{"formula": "K2CeBr2Cl4", "sg": "C2/m", "xc": "r2SCAN+rVV10", "elastic tensor component C44 [GPa]": 2.4, "elastic tensor component C55 [GPa]": 4.5, "elastic tensor component C66 [GPa]": 4.3, "elastic tensor component C15 [GPa]": -1.5, "elastic tensor component C25 [GPa]": -0.5, "elastic tensor component C35 [GPa]": 1.6}
{"formula": "SrCu2BSe4", "sg": "I-42m", "xc": "r²SCAN", "average Bader volume per Sr atom [Å³]": 18.2, "average Bader volume per Cu atom [Å³]": 15.3, "average Bader volume per B atom [Å³]": 6.4, "average Bader volume per Se atom [Å³]": 26.9}
{"formula": "TiNb4Mo3", "sg": "Pmmm", "xc": "r²SCAN", "elastic tensor component C44 [GPa]": 88.5, "elastic tensor component C55 [GPa]": 57.1, "elastic tensor component C66 [GPa]": 35.6}
{"formula": "ScZrZn2Ga2", "sg": "P-3m1", "xc": "r²SCAN", "K0 [GPa]": 105}
{"formula": "BaTaH7", "sg": "P2_1", "xc": "HSE", "calculated E_gap [eV]": 2.03}
{"formula": "U2Rh3Si5", "sg": "Ibam", "xc": "r²SCAN", "average Bader volume per U atom [Å³]": 19.9, "average Bader volume per Rh atom [Å³]": 18.6, "average Bader volume per Si atom [Å³]": 14.0}
{"formula": "MgAu5Ge", "sg": "P4/mmm", "xc": "r²SCAN", "Au 5d partial density of states at the Fermi level per eV per Au atom": 0.10, "Ge 4s partial density of states at the Fermi level per eV per Ge atom": 0.079, "Ge 4p partial density of states at the Fermi level per eV per Ge atom": 0.62}
{"formula": "Sn5GeSb4", "sg": "I4/mmm", "xc": "r2SCAN+rVV10", "atomic volume [Å3/atom]": 27.5}
{"formula": "VHP2O7", "sg": "P2_1", "xc": "r2SCAN+U", "heat of formation [eV/atom]": -2.32}
{"formula": "V6Mo3Cr", "sg": "P2_1/m", "xc": "r²SCAN", "atomic volume [Å3/atom]": 13.8}
{"formula": "Zr12AuAl3", "sg": "P4/mmm", "xc": "r²SCAN", "ε″ (interband, 3 eV)": 14, "ε″ (interband, 5 eV)": 6.4}
{"formula": "Mg2HfRh5B2", "sg": "P4/mbm", "xc": "r²SCAN", "Hf 5d partial density of states at the Fermi level per eV per Hf atom": 0.33, "Rh 4d partial density of states at the Fermi level per eV per Rh atom": 0.23, "B 2p partial density of states at the Fermi level per eV per B atom": 0.16}
{"formula": "PaTe3", "sg": "P21/m", "xc": "r2SCAN+rVV10", "mean Bader charge on protactinium atoms [e]": 1.83, "mean Bader charge on tellurium atoms [e]": -0.61}
{"formula": "ZrInGa2", "sg": "P4/mmm", "xc": "r²SCAN", "colour parameter L*": 81, "CIELAB a*": -1, "color parameter b*": 0.00, "metric chroma C*ab": 1}
{"formula": "Tl2MgSnSe4", "sg": "I-42m", "xc": "r2SCAN+rVV10", "calculated lowest direct energy gap with spin–orbit effects [eV]": 0.68}
{"formula": "CeUPo4", "sg": "Imm2", "xc": "r2SCAN+rVV10", "magnetic moment per atom [μB per atom]": 0.00}